DFT results

At the DFT-HSE06 level, Mg3Hf5O13 (P1) shows a calculated band gap of 6.1 eV.

At the DFT-HSE06 level, Ca1 Sn1 Te2 (R$\bar{3}$m, No. 166) shows a calculated band gap of 1.5 eV.

At the G0W0 with spin-orbit coupling level, NiAs-type MgTe (P6$_3$/mmc, No. 194) shows a calculated band gap of 1.8 eV. When MgTe (phase not stated) is measured, the band gap is 3.49 eV.

At the HSE06+D3 level, Cd7 Cl12 F6 Pb1 (P312, No. 149) shows a calculated band gap of 3.1 eV.